Computed values

| formula | symmetry | functional | remark | energy of mixing from Ge3Si5 and Sn3Si5 in the Amm2 structure [meV/atom] |
|---|---|---|---|---|
| Sn2GeSi5 | Amm2 | r2SCAN+rVV10 | doubtful: it includes the strain energy of another functional's geometry | -16.18 |